- IPPbSr [No. 25]: DFT (PBE) mass per unit volume 4.138 g/cc, average nearest-neighbour interatomic distance 2.908 Å, a-axis length 4.336 Å, lattice parameter b 4.973 Å, cell length c 8.426 Å, ⟨d_NN⟩ (Sr site, 4-fold coordination) 3.077 Å
- Ca3O8PSb [No. 160]: DFT (PBEsol) mass per unit volume 3.934 g/cc, average nearest-neighbour interatomic distance 1.840 Å, a-axis length 5.597 Å, cell length c 18.71 Å, ⟨d_NN⟩ (Sb site, 4-fold coordination) 1.861 Å
- Li3HgB4C4 [P2/m]: DFT (PBE) mass per unit volume 4.521 g/cc, average nearest-neighbour interatomic distance 1.904 Å, a-axis length 4.753 Å, lattice parameter b 2.758 Å, cell length c 8.761 Å, conventional-cell β 90.36 °
- rhombohedral bismuth telluride [No. 166]: r²SCAN+D3(BJ) mass per unit volume 7.604 g/cc, average nearest-neighbour interatomic distance 3.099 Å, a-axis length 4.395 Å, cell length c 31.37 Å, ⟨d_NN⟩ (Bi site, 6-fold coordination) 3.158 Å [measured: density = 7.8587 g/cm³ (slightly Bi-rich), a = 4.38, c = 30.36 Å (trigonal, layered)]
- zinc-blende TaN [F-43m]: DFT (PBEsol) mass per unit volume 12.33 g/cc, average nearest-neighbour interatomic distance 2.043 Å, a-axis length 4.718 Å, shortest Ta nearest-neighbor distance 2.043 Å [measured: TaN (phase not stated): density = 14.1 g/cm³ (X-ray density)]
- MgRh2ScY4 [No. 166]: DFT (PBE) mass per unit volume 5.599 g/cc, average nearest-neighbour interatomic distance 3.050 Å, a-axis length 5.030 Å, cell length c 25.61 Å, ⟨d_NN⟩ (Rh site, 14-fold coordination) 3.335 Å
- CrN2Ta [No. 164]: DFT (PBE) mass per unit volume 11.06 g/cc, average nearest-neighbour interatomic distance 2.118 Å, a-axis length 2.887 Å, cell length c 5.428 Å, ⟨d_NN⟩ (Cr site, 6-fold coordination) 2.084 Å
- B2 RuSi: DFT (PBE) mass per unit volume 8.444 g/cc, average nearest-neighbour interatomic distance 2.546 Å, a-axis length 2.939 Å, ⟨d_NN⟩ (Si site, 8-fold coordination) 2.546 Å [measured: density = 8.5 g/cm³ (β, B2), a = 2.9 Å (α, CsCl type)]